compound & case & method & remark & free electrons per dopant \\
\hline
Ge-site-doped SiGe (F-43m) with 8.7×10²⁰ Sb atoms per cm³ (3.7% of that sublattice) & chemically ordered alloy, periodic neutral impurities, r2SCAN lattice of the undoped host, spin-orbit coupling neglected & r2SCAN meta-GGA & not checked against measurements & 1 \\
antimony-doped Si3Ge (P-4m2) containing 2.5×10²⁰ cm⁻³ of substitutional Sb_Ge (2.08% of that sublattice) & chemically ordered alloy, periodic neutral impurities, r2SCAN lattice of the undoped host, spin-orbit coupling neglected & LAK on r2SCAN geometries & not checked against measurements & 1 \\